Ti3Co7 (C2/m) was studied in DFT (r2SCAN), where its DOS near E_F (about ±0.2 eV) equals 0.886 states/eV per atom.